Q: What does r²SCAN ΔSCF on r²SCAN+rVV10 geometries give for a surface Al atom (bonded to 6 Ni and 3 Al, and to Cl of the adsorbate; 0.1 Å above the adsorbate-free surface's top heavy atom; one of 4 alike) beside intact adsorbed HfCl4 on clean (110)-oriented NiAl surface (θ = 1.08 nm⁻²) (remark: its lab check passed, but had no case like this; its calibration, in a metal, may not carry over)?
A: The core-level Al 2p3/2 binding energy (from the Fermi level, calibrated to one measured line) is 72.76 eV.

Q: What does PBEsol ΔSCF on r²SCAN+rVV10 geometries give for a surface Al atom (bonded to 4 O, and to C of the adsorbate; 1.5 Å below the adsorbate-free surface's top heavy atom) beside intact adsorbed CH2 on amorphous Al2O3 surface at a coverage of 7.2 OH per nm² (θ = 0.90 nm⁻²) (remark: one small patch, and a learned potential made the glass; the surface is metastable, as it has a lower form; its calibration, in a metal, may not carry over; at best metastable, as a reacted form is lower; a bond of the surface opens)?
A: The core-level Al 2p3/2 binding energy (from the vacuum level of the adsorbate-free surface, calibrated to one measured line) is 79.14 eV.

Q: What does r²SCAN ΔSCF on r²SCAN+rVV10 geometries give for a surface Al atom (bonded to 6 Ru and 4 Al, and to W of the adsorbate; 0.1 Å below the adsorbate-free surface's top heavy atom; one of 2 alike) beside reacted WCl6 (split into Cl4W (on Al and Ru) and 2 × Cl (on Al and Ru)) on clean (110)-oriented RuAl surface (θ = 1.00 nm⁻²) (remark: its lab check passed, but had no case like this; its calibration, in a metal, may not carry over; other products may be lower)?
A: The core-level Al 2p3/2 binding energy (from the Fermi level, calibrated to one measured line) is 71.98 eV.